Compound, Symmetry, System, Method, Remark, Result
hexagonal Pt3Ni, P-6m2, "neutral Pt monovacancy (V_Pt) (next to 3 Ni and 9 Pt), supercell size: 36 atoms", HISS, -, average DOS within approximately ±0.4 eV of the Fermi level 0.462 states/eV per atom; spin polarisation in the vicinity of the Fermi level -27.49 %; largest atomic spin magnetic moment 1.524 μB
monoclinic In7GaAs5Sb3, Pm, "Se-for-As substitution (Se_As) (site 4 of 5), site fraction 1/10", LDA, doubtful: it includes the strain energy of another functional's geometry, substitutional energy -0.11 eV
monoclinic Pd2Au8Al(1 0 0) surface, C2/m, 6.9 Å slab, PBEsol, -, WF 4.96 eV
orthorhombic YZr5Zn6(0 0 1) surface, Immm, 7.1 Å slab, PET-MAD-S 1.6 (machine-learned potential), -, surface energy σ 1.84 J/m^2
hexagonal ZrRhAs(10-10) surface, P-62m, 11.5 Å slab, HSEsol, doubtful: the cell's symmetry or starting geometry may have kept it from a lower structure, average DOS within approximately ±0.2 eV of the Fermi level 0.428 states/eV per atom
orthorhombic Y4FeGe8, Pmm2, -, PBEsol+DMFT, -, maximum dynamically screened moment of a d shell in the paramagnetic state 0.979 μB; largest unscreened (instantaneous) d-shell local moment 1.924 μB
tetragonal Hf3Se2, I4/mmm, "sheet, 3L", optB86b-vdW, doubtful, WF 4.05 eV
cubic Ni3CuO, Pm-3m, "neutral O monovacancy (V_O), 40-atom cell, chemical potentials of the pure elements", PBEsol, -, formation energy E_f 1.09 eV